{"compound": "monoclinic (P21/c) HfO2 with Ce on 12.5% of the cation sites", "system": "clamped to the polar phase's (001) plane at +2% biaxial strain, in its own lowest orientation, one quasi-random Hf28Ce4O64 cell", "method": "DFT-LDA", "remark": "not checked against measurements", "mean static permittivity (at fixed strain)": 19.3, "static permittivity normal to the film (at fixed strain, with its long axis in the film's plane and its twofold axis in the film's plane)": 21.9, "mean optical permittivity": 5.27, "lowest principal static permittivity (at fixed strain)": 16.7, "middle principal static permittivity (at fixed strain)": 19.2, "highest principal static permittivity (at fixed strain)": 21.9}
{"compound": "polar o-HfO₂ co-doped with cation-site Nb (6.25%) and anion-site N (3.12%)", "system": "unstressed, disorder represented by a single Hf₃₀Nb₂O₆₂N₂ quasirandom cell", "method": "HSE", "mean static permittivity (at fixed strain)": 22.3, "static permittivity along the long axis a (at fixed strain)": 18.9, "static permittivity along b (at fixed strain)": 24.1, "static permittivity along the polar axis c (at fixed strain)": 23.8}
{"compound": "Eu-doped tetragonal (P42/nmc) HfO₂ with Eu on 6.25% of cation sites and compensating vacancies on 1.56% of O sites", "system": "unstressed, disorder represented by a single Hf₃₀Eu₂O₆₃ quasirandom cell", "method": "DFT-LDA", "remark": "the same calculation in r2SCAN+rVV10 missed its lab check; the tetragonal cell is distorted, and is tetragonal only on average; the cell is held, and may deform if free", "mean static permittivity (at fixed strain)": 37.9, "lowest principal static permittivity (at fixed strain)": 22.8, "middle principal static permittivity (at fixed strain)": 42.0, "highest principal static permittivity (at fixed strain)": 49.0}
{"compound": "ZrO₂:Sc (6.25 cat%) in the monoclinic P21/c phase with compensating V_O on 1.56% of sites", "system": "epitaxial constraint: polar phase (001), biaxial strain +1%, orientation of lowest energy for this phase, 1 SQS, Zr₃₀Sc₂O₆₃", "method": "r2SCAN+rVV10", "remark": "not checked against measurements", "mean static permittivity (at fixed strain)": 20.1, "static permittivity normal to the film (at fixed strain, with its long axis along the film's normal and its twofold axis in the film's plane)": 16.8, "mean optical permittivity": 4.86, "lowest principal static permittivity (at fixed strain)": 16.6, "middle principal static permittivity (at fixed strain)": 21.7, "highest principal static permittivity (at fixed strain)": 22.0}